TiMn2Al (space group Fm-3m), neutral Mn on the Ti site, 32 atoms per supercell, pure elements as reference | r2SCAN (remark: doubtful: the run may have ended in a false, metastable or unconverged electronic or spin state) | formation energy E_f 1.06 eV
In4Al2N5As (space group Cm), neutral vacancy on the Al sublattice (4-fold site), 36 atoms per supercell, pure elements as reference | MS1 (remark: doubtful: it includes the strain energy of another functional's geometry) | formation energy E_f 6.47 eV
AsP3 (space group R3), neutral interstitial As, P-rich limit, 36-atom supercell | r2SCAN | formation energy E_f 2.16 eV
TaNbCN (space group P3m1), neutral Nb vacancy (site 3 of 3), 48-atom cell, from the pure elements | MACE-MPA-0 (machine-learned potential) | formation energy E_f 2.84 eV